{"formula": "hexagonal La2O3", "sg": "P-3m1", "case": "lanthanum-site copper, charge state -1, total spin 1/2, point group approx. Cs", "xc": "DD-PBE0 on HSE06 geometries", "total net spin on copper atoms [electrons]": 0.66, "total net spin on lanthanum atoms [electrons]": 0.01, "total net spin on oxygen atoms [electrons]": 0.34}